Calculated properties

r²SCAN gives the neutral Va_Mg defect in orthorhombic Mg₂Ag₅Cu (space group Pbam, orthorhombic) (cell size N_atoms = 32) a mean radial displacement of the defect's first coordination shell (positive outward) of -0.047 Å and a largest host-atom relaxation distance of 0.231 Å.

HSE06 predicts that a (100)-oriented surface of orthorhombic BiF₃ (space group Pnma, orthorhombic) (16.3 Å thick layer) has an ionization potential of 8.19 eV.

HSE06 gives the (010) surface of FeGaGe (space group Fddd) (4.3 Å film) a WF of 4.03 eV.

PBEsol gives orthorhombic ScMnSi (space group Pnma, orthorhombic) a cell volume per atom of 14.9 Å³ per atom.

r²SCAN gives N substituting for O in K2SO3 (space group P-3m1) (1 in 18) a calculated widest gap in the density of states around EF of 3.159 eV and a calculated gap between the highest occupied and lowest unoccupied levels of 1.803 eV.

PBEsol predicts that a (010)-oriented surface of orthorhombic HfPd₈Al₂ (space group Immm, orthorhombic) (10.3 Å thick layer) has a N(E) within ~0.2 eV of EF of 0.330 states/eV per atom.

HSE06 predicts that a (100)-oriented surface of tetragonal Tl₂HgSnTe₄ (space group I4̄2m, tetragonal) (4.2 Å thick layer) has a surface energy γ of 0.16 J m⁻².

PBEsol gives rhombohedral Fe₃Co₅ (space group R3̄m, rhombohedral) a N(E) within ~0.4 eV of EF of 0.983 states/eV per atom, a spin polarization around the Fermi energy of -65.90 % and a largest atomic spin magnetic moment of 2.729 Bohr magnetons.